compound & space group & system & theory & remark & ⁹¹Zr dipolar hyperfine term T (A∥ = a$_{iso}$ + 2T) [MHz] \\
\hline
monoclinic zirconia & - & substitutional S impurity at the O site, charge -1, spin 1/2, on the O site with 3 Zr at a mean 2.09 Å, about C1 symmetry, nucleus: Zr with 7 O at 2.03 to 2.32 Å, 4.0 Å from the atom with the most spin & r2SCAN on HSE06 geometries & hardly checked against measurements for such a metal; the orbital term is left out, and may be large; the isotropic part lacks core polarization; in a test radical the isotropic part was over 25% off the all-electron value & 0.99 \\
HfZrO4 & Pc & La on Hf's site next to W on Hf's site, polar orthorhombic phase, Hf and Zr in alternate (001) planes, charge -1, spin 1, about C1 symmetry, nucleus: Zr with 7 O at 2.03 to 2.26 Å, 3.45 Å from the atom with the most spin & DD-PBE0 on HSE06 geometries & hardly checked against measurements for such a metal; the isotropic part lacks core polarization & -0.33 \\